DFT results

Calculations on LiMg₂Tl (space group #225) with the RPA on formation and cohesion (on PBEsol's orbitals) yield a formation energy by the RPA of -0.12 eV per atom and a cohesive energy by the RPA of 1.71 eV per atom.

Calculations on TiTcSi (space group #189) with the RPA on formation and cohesion (on PBEsol's orbitals) (remark: from hcp Ti) yield a formation energy by the RPA of -0.82 eV per atom.

With the RPA on formation and cohesion (on PBEsol's orbitals), we obtain for Mg3CrN4 (space group Pmn21) a formation energy by the RPA of -0.73 eV per atom and a cohesive energy by the RPA of 4.12 eV per atom.

Calculations on L10 TiGa (space group P4/mmm) with the RPA on formation and cohesion (on PBEsol's orbitals) (remark: from hcp Ti) yield a formation energy by the RPA of -0.51 eV per atom.

Calculations on MgRu2Sb (space group Fm-3m) with the RPA on formation and cohesion (on PBEsol's orbitals) yield a formation energy by the RPA of -0.25 eV per atom and a cohesive energy by the RPA of 4.51 eV per atom.

Calculations on Li₂CaPb (space group #225) with the RPA on formation and cohesion (on PBEsol's orbitals) yield a formation energy by the RPA of -0.46 eV per atom and a cohesive energy by the RPA of 2.27 eV per atom.

Calculations on LiSrP (space group #194) with the RPA on formation and cohesion (on PBEsol's orbitals) yield a formation energy by the RPA of -1.12 eV per atom and a cohesive energy by the RPA of 3.23 eV per atom.

Calculations on BaAl2Ge2 (space group P-3m1) with the RPA on formation and cohesion (on PBEsol's orbitals) yield a formation energy by the RPA of -0.47 eV per atom and a cohesive energy by the RPA of 3.57 eV per atom.

Calculations on SrPtIn₄ (space group #63) with the RPA on formation and cohesion (on PBEsol's orbitals) (remark: from fcc In) yield a formation energy by the RPA of -0.54 eV per atom.

Calculations on LiPt7 (space group Fm-3m) with the RPA on formation and cohesion (on PBEsol's orbitals) yield a formation energy by the RPA of -0.24 eV per atom.

Calculations on YNi₂Ge₂ (space group #139) with the RPA on formation and cohesion (on PBEsol's orbitals) yield a formation energy by the RPA of -0.71 eV per atom.

Calculations on LaPdAs (space group #194) with the RPA on formation and cohesion (on PBEsol's orbitals) yield a formation energy by the RPA of -1.31 eV per atom.